DFT results

HSE06 hybrid DFT predicts that a vacancy on an O site in a stack of m-HfO2(001) with Ti3AlC(001) electrodes on both sides (4-fold Hf-coordinated site in m-HfO2, 4.3 Å from the electrode's outermost plane at interface 2, 7.5×10¹³ cm⁻²) (remark: one site in one model; includes a false magnetism of the electrode; not checked against measurements) has an E_f(E_F,electrode) relative to molecular O2 of 6.30 eV, an O scavenging energy with the electrode interior taking up this site's O interstitially (negative = energy gain) of 2.31 eV, a scavenging energy for moving this site's O into an existing C vacancy in the electrode (negative = favourable) of 1.03 eV and an O transfer energy from this site to the nearer interface (negative = favourable) of 0.99 eV.
PBE0-D3(BJ)/SMD//B3LYP-D4 with 12 explicit outer waters gives the aqueous half-reaction [Ce(C10H12N2O8)(H2O)2] + e⁻ ⇌ [Ce(C10H12N2O8)(H2O)2]⁻ (ligand, in any protonation state: ethylenediaminetetraacetate) (remark: the method's mean absolute error on like measurements is 0.19 V) a standard electrode potential relative to the standard hydrogen electrode (SHE) of 1.01 V.